post-perovskite magnesium metasilicate, Se replacing Mg, 1 out of 6 / HSE / computed maximum gap around the Fermi energy: 3.604 eV / computed highest occupied to lowest unoccupied eigenvalue gap: 3.604 eV [experiment: undoped MgSiO3 (enstatite, Pbca): band gap 8.8 eV (300 K, normal-incidence specular reflectance)]
BaGaBO3F2 (space group P63/m), Sr replacing Ba, 1 out of 6 / r²SCAN+D3(BJ) / computed maximum gap around the Fermi energy: 6.067 eV / computed highest occupied to lowest unoccupied eigenvalue gap: 6.067 eV
thoreaulite (Ta2SnO6) / optB88-vdW / computed maximum gap around the Fermi energy: 2.264 eV / computed highest occupied to lowest unoccupied eigenvalue gap: 2.264 eV
Cs2CaCd2S4 (space group C2/m) / DD-PBE0 / computed maximum gap around the Fermi energy: 3.626 eV / computed highest occupied to lowest unoccupied eigenvalue gap: 3.626 eV
ordered In0.875Ga0.125P0.5As0.5 (space group R3m), neutral P vacancy (site 1 of 4), simulation box of 48 atoms / HISS / computed maximum gap around the Fermi energy: 0.371 eV / computed highest occupied to lowest unoccupied eigenvalue gap: 0.000 eV / largest local magnetic moment (spin contribution): 0.100 μ_B
2H-YCuO2 (space group P63/mmc), Mn substituting for Y, 1 in 8 / HSEsol / computed maximum gap around the Fermi energy: 1.938 eV / computed highest occupied to lowest unoccupied eigenvalue gap: 1.610 eV / net magnetic moment of the simulation cell (spin only): 4 μ_B / largest local magnetic moment (spin contribution): 3.869 μ_B [experiment: undoped YCuO2 (phase not stated): optical gap 3.5 eV]
stannite CZGeS, B replacing Ge, 1 out of 4 / HSE / computed maximum gap around the Fermi energy: 1.800 eV / computed highest occupied to lowest unoccupied eigenvalue gap: 0.000 eV [experiment: undoped Cu2ZnGeS4 (stannite, I-42m): band gap 2.25 eV (300 K, direct)]
SnSi5C6 (space group P-4m2), neutral interstitial H atom, simulation box of 48 atoms / GGA-PBEsol / computed maximum gap around the Fermi energy: 0.845 eV / computed highest occupied to lowest unoccupied eigenvalue gap: 0.000 eV
Rb2MnBr4 (space group I4/mmm), Cl replacing Br (next to 1 Mn), 1 out of 16 / HSE / computed maximum gap around the Fermi energy: 4.526 eV / computed highest occupied to lowest unoccupied eigenvalue gap: 4.526 eV / net magnetic moment of the simulation cell (spin only): 0.000 μ_B / largest local magnetic moment (spin contribution): 4.628 μ_B
CuAlSSe (space group Cc), Zn replacing Al, 1 out of 10 / HSE / computed maximum gap around the Fermi energy: 2.586 eV / computed highest occupied to lowest unoccupied eigenvalue gap: 0.000 eV
SrRuFeO6 (space group P312), Mn replacing Fe, 1 out of 6 / HSEsol / computed maximum gap around the Fermi energy: 1.146 eV / computed highest occupied to lowest unoccupied eigenvalue gap: 0.256 eV / net magnetic moment of the simulation cell (spin only): 35 μ_B / largest local magnetic moment (spin contribution): 2.743 μ_B
ZnTeMoO6 (space group P21212), Ta replacing Mo, 1 out of 4 / HSE06+D3(BJ) / computed maximum gap around the Fermi energy: 2.525 eV / computed highest occupied to lowest unoccupied eigenvalue gap: 0.924 eV / net magnetic moment of the simulation cell (spin only): 1 μ_B / largest local magnetic moment (spin contribution): 0.203 μ_B